First-principles data

| crystal | system | method | remark | ¹⁷O QCC (C_Q) [MHz] | η_Q |
|---|---|---|---|---|---|
| InGaZnO4 quenched into the amorphous state at 270 K ps⁻¹ | O atom (bonded to 1 In, 1 Ga and 2 Zn; 3.76 Å from the defect) at an O vacancy holding one H (charge +1; as H on metal; the missing O was bonded to 2 In and 1 Ga; nearest metals Ga at 1.9 Å, In at 2.1 Å, In at 2.5 Å, Ga at 3.5 Å and In at 3.5 Å) | r2SCAN | such values missed their lab check; a learned potential made the glass | -2.15 | 0.50 |